First-principles data

At the r²SCAN level, LiCaOsH6 in I-4m2 (remark: the magnetic order is undecided) shows a site magnetic moment (max.) of 0.36 Bohr magnetons, a saturation magnetization of 0.00 T and an energy by which FM order is favored over the best competing order of 0.0 meV per magnetic atom. According to r²SCAN, Ca2NiH6 in No. 225 has a site magnetic moment (max.) of 0.94 Bohr magnetons, a saturation magnetization of 0.00 T, a magnitude of the spin polarisation of the Fermi-level density of states of 0.0 % and an energy by which FM order is favored over the best competing order of -170 meV per magnetic atom. According to r²SCAN+U, Li3CrF6 in Fm-3m has a site magnetic moment (max.) of 2.37 Bohr magnetons, a saturation magnetization of 0.00 T and an energy by which FM order is favored over the best competing order of -1 meV per magnetic atom. At the r²SCAN level, CoCuAl in No. 99 shows a site magnetic moment (max.) of 1.60 Bohr magnetons, a saturation magnetization of 0.34 T, a magnitude of the spin polarisation of the Fermi-level density of states of 24 % and an energy by which FM order is favored over the best competing order of 14 meV per magnetic atom.